| Crystal | Symmetry | Method | Result |
|---|---|---|---|
| Tl2Np2O7 | C2/m | DFT-r2SCAN | separation of the two highest valence bands in the VBM spin channel 0.29 eV |
| KBe2NpBr8 | R-3 | r²SCAN+rVV10 | separation of the two highest valence bands in the VBM spin channel 0.07 eV; depth of the opposite-spin valence-band top below the VBM 0.78 eV |
| RbAmO2(CO3) | P63/mmc | DFT-r2SCAN | separation of the two highest valence bands in the VBM spin channel 0.90 eV |
| C14H12CoN4 | C2/c | r²SCAN+rVV10 | separation of the two highest valence bands in the VBM spin channel 0.18 eV |